With r²SCAN+rVV10//rev-vdW-DF2, we obtain for the reaction Ru(EtCp)(dmpd)* → Ru(dmpd)* + (EtCp)* on Ru(10-15) precovered with 11.8 H per nm² (1.69 nm² cell, dmpd: 2,4-dimethylpentadienyl) (remark: the same calculation in rev-vdW-DF2 missed its lab check on clean surfaces' barriers; the barrier may be far too high, as the path may not begin at the reactant's lowest pose; DFT didn't follow the whole path) a forward barrier Ea,fwd, referenced to the adsorbed reactant of 1.81 eV and a transition-state energy referenced to the vapor-phase reactant of -1.49 eV. Calculations on the reaction Pt(CH2)(CH3)2(Cp)* → Pt(CH3)2(Cp)* + CH2* on Pt(111) with rev-vdW-DF2 (remark: this method missed its lab check; an adsorbate's ring lies on the surface, and has nearly left its metal) yield a forward barrier Ea,fwd, referenced to the adsorbed reactant of 0.25 eV. With RPBE//rev-vdW-DF2, we obtain for the reaction CH2OH* → CHOH* + H* on Al-terminated Ni2Al3(10-11) a forward barrier Ea,fwd, referenced to the adsorbed reactant of 1.55 eV. With r²SCAN+rVV10//rev-vdW-DF2, we obtain for the reaction NH3* → NH2* + H* on Rh(100) (remark: the same calculation in rev-vdW-DF2 missed its lab check) a forward barrier Ea,fwd, referenced to the adsorbed reactant of 0.96 eV and a transition-state energy referenced to the vapor-phase reactant of -0.34 eV. With rev-vdW-DF2, we obtain for the surface reaction cyclo[CH(CH3)CH2CH2CH2CH2]* -> cyclo[C(CH3)CH2CH2CH2CH2]* + H* on the (110) face of D0₂₃ ZrAl3, Al-terminated (remark: this method missed its lab check) a forward barrier Ea,fwd, referenced to the adsorbed reactant of 1.39 eV and a transition-state energy referenced to the vapor-phase reactant of 0.90 eV. With RPBE//rev-vdW-DF2, we obtain for CH3OH* → CH2OH* + H* on Mo(321) precovered with 3.0 (CH3)3CN/nm² (1.67 nm² cell) (remark: the layer has a lower arrangement that the search missed; the layer rearranges into a higher form than its reference, and a lower one may exist; the search may have missed a lower arrangement of the layer) a forward barrier Ea,fwd, referenced to the adsorbed reactant of 1.33 eV and an Ea of the reverse step, with the products adsorbed apart as the reference of 1.94 eV. With rev-vdW-DF2, we obtain for N2H4(ad) → 2 NH2(ad) on Ir(111) (CO precoverage: 7.8 nm⁻²) (1.03 nm² cell) (remark: this method missed its lab check on clean surfaces' barriers; the layer rearranges into a higher form than its reference, and a lower one may exist; the saddle is mainly another motion than the bond's breaking) a forward barrier Ea,fwd, referenced to the adsorbed reactant of 0.72 eV, an Ea of the reverse step, with the products adsorbed apart as the reference of 1.41 eV and an ETS(covered) − ETS(clean), both relative to the gas phase of 0.72 eV. Calculations on Cl atom transfer from adsorbed Al(C2H5)Cl to the Al-terminated NiAl(100) surface, leaving Al(C2H5)* with optB88-vdW//rev-vdW-DF2 (remark: the same calculation in rev-vdW-DF2 missed its lab check) yield a forward barrier Ea,fwd, referenced to the adsorbed reactant of 0.09 eV. With RPBE//rev-vdW-DF2, we obtain for the CHCHCHCHCCHCH* → CHCHCCHCCHCH* + H* step on the (001) face of Al/Cu-terminated η2-CuAl, indexed with b < c < a a forward barrier Ea,fwd, referenced to the adsorbed reactant of 1.04 eV. With r²SCAN+rVV10//rev-vdW-DF2, we obtain for Si3H8(ads) → SiH3SiH2SiH2(ads) + H(ads) on NiSi2(111) (Si termination, Cl precoverage 8.7 nm⁻²) (1.15 nm² cell) (remark: the same calculation in rev-vdW-DF2 missed its lab check on clean surfaces' barriers; the surface itself rearranges; the layer rearranges into a higher form than its reference, and a lower one may exist) a forward barrier Ea,fwd, referenced to the adsorbed reactant of 1.64 eV, an Ea of the reverse step, with the products adsorbed apart as the reference of 0.92 eV, a transition-state energy referenced to the vapor-phase reactant of 1.27 eV and an ETS(covered) − ETS(clean), both relative to the gas phase of 1.08 eV. With r²SCAN+rVV10//rev-vdW-DF2, we obtain for the reaction Rh(CH2CHCH2)* → Rh* + CH2CHCH2* on Al/Rh-terminated RhAl(110) precovered with 3.0 I per nm² (1.01 nm² cell) (remark: the same calculation in rev-vdW-DF2 missed its lab check on clean surfaces' barriers; DFT didn't follow the whole path) a forward barrier Ea,fwd, referenced to the adsorbed reactant of 1.33 eV, an Ea of the reverse step, with the products adsorbed apart as the reference of 1.03 eV and an ETS(covered) − ETS(clean), both relative to the gas phase of -0.32 eV. Calculations on the elementary step CH2NHC* → CHNHC* + H* at the Co/Si-terminated (110) surface of CoSi2 with RPBE//rev-vdW-DF2 yield a forward barrier Ea,fwd, referenced to the adsorbed reactant of 0.71 eV.